Simulation summary

1. tetragonal Hf₃Nb₂C₃N₂ (I4/mmm, no. 139), (001) surface, 11.3 Å slab: HSEsol electronic density of states near the Fermi level (within about 0.2 eV) 0.277 states/eV per atom